crystal; case; method; remark; computed band gap of the thin slab before the reaction step, including surface states [eV]; slab HOMO energy vs. vacuum before the reaction step [eV]; lowest unoccupied orbital energy of the initial slab on the absolute vacuum scale [eV]; computed E_g of the thin slab with adsorbed products, surface states included [eV]
(2×1)-reconstructed Si0.5Ge0.5(100) surface with each dimer atom terminated by one chlorine atom; etch step (*Ge)2(*SiCl)GeCl + Cl2(g) → (*Ge)2GeCl2 + *SiCl2 (Cl2 breaking the Ge-Si dimer bond), attack on the 2.47 Å bond of Ge, initial distances to Cl, Ge, Ge and Si of 2.16, 2.44, 2.45 and 2.47 Å respectively, 1.22 nm² slab cell; HSE06-D3(BJ)//r2SCAN+rVV10; "its k-points omit Γ, so the gap may be too wide; one random arrangement of the alloy"; 1.89; -6.61; -4.71; 1.91